Computed values

When the band of the Ga-O stretch of O bonded to Ga and Si (mixed with the antisymmetric Si-Cl stretch of Cl bonded to Si; one mode per cell) at the reacting site before the step O-Si(SiCl3)Cl2* + H2O → O-Si(SiCl3)Cl(OH)* + HCl (earlier: Si2Cl6 binds at O-H and loses Cl as HCl; SiCl3 = trichlorosilyl) on amorphous InGaZnO4 surface with 6.9 OH groups per nm² (slab model with a cell area of 1.2 nm²) is calculated with r²SCAN+rVV10 (remark: not checked against measurements; one small patch, and a learned potential made the glass), the per-cell infrared absorption intensity for light polarized normal to the surface is 85 km/mol.

We ran DFT-PBEsol on the band of the antisymmetric Sn-H stretch of SnH2 bonded to Ge (one mode per cell) at the reacting site after the step SnH4(g) → SnH3* + H* (at neighbouring atoms of two dimers in one row (bare Si and bare Ge)) on adsorbate-free Si(001)-(2x1) (slab model with a cell area of 2.4 nm²) (remark: not checked against measurements; the product may have lower forms) and found that its per-cell infrared absorption intensity for light polarized normal to the surface is 2.3 km/mol.

We ran DFT-PBEsol on the band of the bend of CH bonded to two C, Ir and Pt (mixed with the C-C stretch of CH bonded to two C and Pt; C-C stretch of CH2 bonded to C and Ir; the 3rd highest in wavenumber of 5 such; one mode per cell) at the reacting site after the step Pt(MeCp)Me3 → C9H15Pt* + H* (Pt(MeCp)Me3 dissociates at a C-H bond of the ring's methyl) on bare Ir(111) surface (slab model with a cell area of 1.0 nm²) (remark: not checked against measurements; the product may have lower forms) and found that its per-cell infrared absorption intensity for light polarized normal to the surface is 0.4 km/mol.

We ran rev-vdW-DF2 on the band of the skeletal bend at O bonded to Al, C and Ru (mixed with the rock of CH3 bonded to C; the higher in wavenumber of 2 such; one mode per cell) at the reacting site after the step AlMe2(OiPr) → AlMe(OiPr)* + Me* on bare Ru(0001) (1.0 nm² cell) (remark: not checked against measurements; the product may have lower forms) and found that its per-cell infrared absorption intensity for light polarized normal to the surface is 2.8 km/mol.

We ran DFT-PBEsol on the band of the O-H stretch of OH bonded to Si (one mode per cell) at the reacting site before the step O-SiMe3* + SiH2Cl2 → O-SiH2Cl* + SiMe3Cl (earlier: SiMe3(NMe2) binds at O-H and loses NMe2 as HNMe2) on alpha-cristobalite SiO2 (101) surface carrying 4.9 × 10¹⁴ single silanols/cm² (slab model with a cell area of 1.6 nm²) (remark: not checked against measurements; rough, from few k-points) and found that its infrared intensity per cell, sum of the two in-plane polarizations is 250 km/mol.

We ran rev-vdW-DF2 on the band of the Si-N stretch of NH2 bonded to Si (mixed with the motion of the slab's own bonds; 4 modes per cell) at the reacting site before the step N-H* + SiMe3(NMe2) → N-SiMe2(NMe2)* + CH4 on (0001) face of beta-Si3N4 carrying 6.0 NH2 sites and 6.0 NH sites per nm² (slab model with a cell area of 1.5 nm²) (remark: not checked against measurements) and found that its per-cell infrared absorption intensity for light polarized normal to the surface is 77 km/mol.

When the band of the rock of NH2 bonded to Al (6 modes per cell) at the reacting site before the step N-H* + MoO2Cl2 → N-MoO2Cl* + HCl on saturated AlN(10-10) with one Al–NH2 bond per topmost Al and one N–H bond per topmost N (slab model with a cell area of 0.9 nm²) is calculated with rev-vdW-DF2 (remark: not checked against measurements), the per-cell infrared absorption intensity for light polarized normal to the surface is 85 km/mol.

We ran DFT-PBEsol on the band of the O-H stretch of hydrogen-bonded OH bonded to two Hf (the lower in wavenumber of 2 such; one mode per cell) at the reacting site after the step O-H* + SiCl4 → O-SiCl3* + HCl on hydroxylated monoclinic HfO2(-111) with terminal and bridging OH densities of 2.3 and 2.3 nm⁻² respectively (slab model with a cell area of 1.3 nm²) (remark: not checked against measurements; the product may have lower forms; rough, from few k-points) and found that its infrared intensity per cell, sum of the two in-plane polarizations is 2400 km/mol.

We ran DFT-PBEsol on the band of the antisymmetric Si-O stretch of O bonded to two Si (one mode per cell) at the reacting site after the step O-H* + SiMe3(NMe2) → O-SiMe3* + HNMe2 on fully OH-covered Si-face 4H-SiC(0001) surface (one OH on each surface Si) (slab model with a cell area of 1.0 nm²) (remark: not checked against measurements; an idealized termination; the product may have lower forms; rough, from few k-points) and found that its infrared intensity per cell, sum of the two in-plane polarizations is 13 km/mol.

When the band of the bend of OH bonded to two Al (the highest in wavenumber of 3 such; one mode per cell) at the reacting site after the step O-H* + O-MoF5* → (O)2MoF4* + HF (earlier: MoF6 binds at O-H and loses F as HF) on (0001)-oriented α-Al2O3 with a hydroxylated surface (15.3 bridging OH sites/nm²) (slab model with a cell area of 1.4 nm²) is calculated with DFT-PBEsol (remark: not checked against measurements; the product may have lower forms), the per-cell infrared absorption intensity for light polarized normal to the surface is 0.2 km/mol.

When the band of the antisymmetric C-H stretch of CH3 bonded to Si (6 modes per cell) at the reacting site after the step SiMe3(NMe2) → SiMe3* + NMe2* on bare Au(111) surface (slab model with a cell area of 1.2 nm²) is calculated with r²SCAN+rVV10 (remark: not checked against measurements; the real surface's full reconstruction is left out; the product may have lower forms), the per-cell infrared absorption intensity for light polarized normal to the surface is 16 km/mol.

We ran rev-vdW-DF2 on the band of the umbrella of CH3 bonded to N (mixed with the antisymmetric deformation of CH3 bonded to N; 7 modes per cell) at the reacting site after the step Hf(NMe2)4 → Hf(NMe2)3* + NMe2* on bare GaN(10-10) surface with no adsorbates (slab model with a cell area of 1.0 nm²) (remark: not checked against measurements; the product may have lower forms) and found that its per-cell infrared absorption intensity for light polarized normal to the surface is 1.0 km/mol.

When the band of the Ga-O stretch of OH bonded to Ga (3 modes per cell) at the reacting site after the step O-H* + SiMe3(NMe2) → O-SiMe3* + HNMe2 on GaAs(110), with one OH on each top Ga and one H on each top As (1.4 nm² cell) is calculated with r²SCAN+rVV10 (remark: not checked against measurements; the product may have lower forms), the per-cell infrared absorption intensity for light polarized normal to the surface is 35 km/mol.

When the band of the symmetric La-O stretch of OH bonded to Hf and two La (mixed with the skeletal bend at Hf bonded to three Cl and three O; one mode per cell) at the reacting site before the step O-HfCl3* + H2O → O-HfCl2(OH)* + HCl (earlier: HfCl4 binds at O-H and loses Cl as HCl) on hydroxylated h-La2O3(0001) (10.0 OH nm⁻²) (slab model with a cell area of 1.2 nm²) is calculated with r²SCAN+rVV10 (remark: not checked against measurements; one of several forms of this termination; less sure, as it couples to atoms that were held), the per-cell infrared absorption intensity for light polarized normal to the surface is 7.4 km/mol.

We ran rev-vdW-DF2 on the band of the O-H stretch of OH bonded to two Zr (4 modes per cell) on OH-terminated monoclinic ZrO2(001) (7.5 bridging OH nm⁻²) (slab model with a cell area of 1.1 nm²) (remark: not checked against measurements) and found that its per-cell infrared absorption intensity for light polarized normal to the surface is 41 km/mol.

When the band of the bend of NH bonded to three Ta (the highest in wavenumber of 3 such; 3 modes per cell) on θ-TaN(0001), with a full layer of NH in the places of the next N (slab model with a cell area of 0.9 nm²) is calculated with rev-vdW-DF2 (remark: not checked against measurements; an idealized termination), the per-cell infrared absorption intensity for light polarized normal to the surface is 0.0 km/mol.